DFT results

## reaction Ru(C6H6)(chd)* → Ru(cyclo[CCHCHCHCHCH])(chd)* + H* on Ru(0001) precovered with 3.8 CO per nm², 1.59 nm² cell, chd: 1,3-cyclohexadiene
optB88-vdW//rev-vdW-DF2 results
remark: the same calculation in rev-vdW-DF2 missed its lab check on clean surfaces' barriers; the clean surface's cell may differ in width
transition-state destabilization relative to the clean surface, both energies referenced to the gas (positive = less stable): -0.11 eV

## reaction Ir(MeCp)(cod)* → Ir(cod)* + (MeCp)* on Ir(111) precovered with 0.6 (MeCp) per nm², 1.61 nm² cell, cod: 1,5-cyclooctadiene
r2SCAN+rVV10//rev-vdW-DF2 results
remark: the same calculation in rev-vdW-DF2 missed its lab check on clean surfaces' barriers; the saddle is mainly another motion than the bond's breaking; it binds differently on the clean surface; the clean surface's value is doubtful
transition-state destabilization relative to the clean surface, both energies referenced to the gas (positive = less stable): 0.33 eV

## elementary step MoO2Br2* + H* ⟶ MoO2Br* + HBr* on H-precovered Mo(110) at 10.7 H per nm², 1.12 nm² surface supercell
RPBE//rev-vdW-DF2 results
remark: only an estimate, as no saddle converged; the clean surface's value is doubtful
transition-state destabilization relative to the clean surface, both energies referenced to the gas (positive = less stable): 1.41 eV

## dissociation of adsorbed AlH(CH3)2 into adsorbed AlH(CH3) and CH3 on Al-terminated θ-CuAl2(001) with 2.2 preadsorbed acetylacetonate ligands per nm², 1.83 nm² cell, acac: acetylacetonate
r2SCAN+rVV10//rev-vdW-DF2 results
remark: the same calculation in rev-vdW-DF2 missed its lab check on clean surfaces' barriers; the layer has a lower arrangement that the search missed; the surface itself rearranges; counts from the reactant's rearranged layer; the clean surface's cell may differ in width
transition-state destabilization relative to the clean surface, both energies referenced to the gas (positive = less stable): 0.01 eV

## the reaction N2* → 2 N* on Rh(111) precovered with 7.0 Cl per nm², 1.01 nm² cell
RPBE//rev-vdW-DF2 results
remark: the layer rearranges into a higher form than its reference, and a lower one may exist; it binds differently on the clean surface
transition-state destabilization relative to the clean surface, both energies referenced to the gas (positive = less stable): 1.69 eV

## the reaction Si2H6* + I* → SiH3SiH2* + HI* on Si-terminated TaSi2(10-12) precovered with 6.5 I per nm², 1.53 nm² cell
RPBE//rev-vdW-DF2 results
remark: the barrier may be too high, as the path starts above the reactants' lowest state; the surface itself rearranges; the layer rearranges into a higher form than its reference, and a lower one may exist; the search may have missed a lower arrangement of the layer; the clean surface was searched harder than the layer; only an estimate, as no saddle converged; it binds differently on the clean surface
transition-state destabilization relative to the clean surface, both energies referenced to the gas (positive = less stable): 4.66 eV

## reaction Ru(acac)2(CO)2* → Ru(CH3C(O)CC(CH3)O)(acac)(CO)2* + H* on Al-terminated RuAl(100) precovered with 1.9 acac per nm², 1.61 nm² cell, acac: acetylacetonate
optB88-vdW//rev-vdW-DF2 results
remark: the same calculation in rev-vdW-DF2 missed its lab check on clean surfaces' barriers; the barrier may be too high, as the path starts above the reactants' lowest state; the clean surface was searched harder than the layer
transition-state destabilization relative to the clean surface, both energies referenced to the gas (positive = less stable): 0.65 eV

## elementary step Ni(CO)4* → Ni(CO)3* + CO* over the Al/Ni termination of NiAl(110) after deposition of 12.8 Al atoms per nm², 0.94 nm² surface supercell
RPBE//rev-vdW-DF2 results
remark: the saddle has no imaginary mode on a rigid slab; the surface itself rearranges; it binds differently on the clean surface
transition-state destabilization relative to the clean surface, both energies referenced to the gas (positive = less stable): 0.76 eV

## the reaction SiH3N(CH3)2* → SiH2N(CH3)2* + H* on Co/Si-terminated CoSi(100) precovered with 1.3 iPr-amd per nm², 1.56 nm² cell, iPr-amd: N,N'-diisopropylacetamidinate
RPBE//rev-vdW-DF2 results
remark: the clean surface's cell may differ in width
transition-state destabilization relative to the clean surface, both energies referenced to the gas (positive = less stable): 1.47 eV

## reaction Co(Cp)* → Co(cyclo[CCHCHCHCH])* + H* on Si-terminated CoSi2(111) precovered with 2.0 Co(Cp) per nm², 1.49 nm² surface supercell
RPBE//rev-vdW-DF2 results
remark: only an estimate, as no saddle converged; the clean surface's cell may differ in width; it binds differently on the clean surface
transition-state destabilization relative to the clean surface, both energies referenced to the gas (positive = less stable): 0.98 eV

## MoF6(a) → MoF5(a) + F(a) on Si-terminated t-MoSi2(112) predosed to a coverage of 7.3 H atoms/nm², 1.24 nm² surface supercell
r2SCAN+rVV10//rev-vdW-DF2 results
remark: the same calculation in rev-vdW-DF2 missed its lab check on clean surfaces' barriers; the surface itself rearranges; the layer rearranges into a higher form than its reference, and a lower one may exist; the saddle is mainly another motion than the bond's breaking; the clean surface's value is doubtful
transition-state destabilization relative to the clean surface, both energies referenced to the gas (positive = less stable): 0.40 eV

## surface reaction Ni(PF3)4(ads) → Ni(PF3)3(ads) + PF3(ads) on Ni/Si-terminated NiSi(111) with preadsorbed Si at a coverage of 13.0 nm⁻², 1.54 nm² surface supercell
optB88-vdW//rev-vdW-DF2 results
remark: the same calculation in rev-vdW-DF2 missed its lab check on clean surfaces' barriers; the surface itself rearranges; the search may have missed a lower arrangement of the layer; the clean surface was searched harder than the layer; the clean surface's cell may differ in width; it binds differently on the clean surface
transition-state destabilization relative to the clean surface, both energies referenced to the gas (positive = less stable): -0.26 eV